Calculated properties

LDA run on carbon dioxide (space group Cmce, #64), at 0.5 GPa finished: theoretical smallest direct gap = 6.892 eV
rVV10 run on W3VS6Se2 (space group P3m1, #156) (remark: without LO-TO splitting) finished: top optical phonon = 409 cm⁻¹